DFT results

r2SCAN meta-GGA predicts that Mg5Pd3 (Cmmm) has a ρ_calc of 5.439 g/cm3, an avg. NN distance rNN of 2.752 Å, a lattice parameter a of 6.785 Å, a cell length b of 8.952 Å, a length of lattice vector c of 4.431 Å and a Pd-site bond distance averaged over the first neighbor shell of 2.936 Å.

GFN1-xTB (tight binding) predicts that TiPt2SSe5 (P3m1) (remark: doubtful: it relaxed to a cell whose proportions differ from the given one's by over 8%) has a lowest ω_opt(Γ) (< 0 if imaginary) of -45.98 cm^-1.

LAK predicts that V2Se3 (R-3c) (remark: not the ground state; doubtful) has a N(E) within ~0.2 eV of EF of 0.839 states/eV per atom.

DFT (PBEsol) predicts that MnCo2Se4 (C2/m) has a formation energy of -0.37 eV/atom.

DFT (PBEsol) predicts that ZrCr2SiC4 (P3m1) has a N(E) within ~0.2 eV of EF of 0.497 states/eV per atom.

r2SCAN meta-GGA gives TiRuO3 (R3c) a hole effective mass mh* harmonically averaged over directions of 1.102 m_e.

TASK predicts that ordered Mg0.4Hg0.6Te (I-4m2) has a me* of 0.11 m_e.

DFT (PBEsol) gives V4CrFe3 (P4/mmm) a total magnetic moment per atom of 0.17 μB/atom.

DFT-LDA predicts that Ti2Sn (P63/mmc) (+2.4% biaxial strain in the (10-10) plane) has a N(E) within ~0.2 eV of EF of 0.683 states/eV per atom, a strain energy of 14.31 meV per atom and a mean in-plane normal stress in the tension-positive convention of 5.190 GPa.

r2SCAN meta-GGA predicts that Ti2V2C3 (R3m) (under 3 GPa pressure) has a volumetric strain of -1.334 %.

DFT (PBEsol) predicts that Mn2Mo3Pt2Ni3 (P4/mmm) (+2% biaxial strain in the (110) plane) has a V/N of 13.4 Å³ per atom.

HSE06+D3 gives XeF2 (I4/mmm) a theoretical VBM–CBM gap of 4.78 eV.

HSE06 hybrid DFT predicts that FeAgO4 (I-4) ((100) in-plane biaxial strain of -0.8%) (remark: doubtful) has a theoretical VBM–CBM gap of 0.62 eV.

DFT (PBEsol) predicts that La2BiTe (Cmme) ((001) in-plane biaxial strain of +0.75%) has a N(E) within ~0.4 eV of EF of 0.531 states/eV per atom, a strain energy of 1.181 meV per atom and a mean in-plane normal stress in the tension-positive convention of 0.734 GPa.

r²SCAN+D3(BJ) predicts that AgS2TaO7 (Cmcm) ((100) in-plane biaxial strain of -0.8%) (remark: doubtful) has a me* of 2.07 m_e.

SG4 predicts that Ti4GaC2Se (P-6m2) has a V/N of 13.2 Å³ per atom.

HSE06 hybrid DFT gives Ag2MgSnS4 (Ama2) a theoretical VBM–CBM gap of 1.45 eV.

AM05 predicts that rock-salt TlCl ((110) in-plane biaxial strain of -2%) has a strain energy of 2.502 meV per atom and a mean in-plane normal stress in the tension-positive convention of -0.632 GPa.

HSE06 hybrid DFT gives Ga2YB2N5 (R3m) a theoretical VBM–CBM gap of 2.54 eV.

MS-PBEl predicts that BaSrTiRuO6 (F-43m) (+1.5% [111] uniaxial strain) has a total magnetic moment per atom of 0.20 μB/atom.

r2SCAN meta-GGA predicts that NiZnC4N4 (P4_2/mcm) (under 3 GPa pressure) has a theoretical VBM–CBM gap of 3.30 eV.

r2SCAN meta-GGA predicts that ZnSnO3 (R32) (on the lattice of ZnPbO3) has a Hill-averaged shear modulus GH of 37.67 GPa, an aggregate Young's modulus Y (VRH) of 101.8 GPa, a C11 of 204.1 GPa, a C12 of 103.5 GPa and a C13 of 52.53 GPa.

GAM predicts that Ga4NP2As (Pm) has a formation energy of -0.17 eV/atom.

r²SCAN+D3(BJ) gives MgSnN2 (R-3m) a hole effective mass mh* harmonically averaged over directions of 0.959 m_e.